Calculated properties

RbSbBrF3 in P-1, (1-11) surface by r2SCAN+rVV10 → surface energy 0.2 J/m2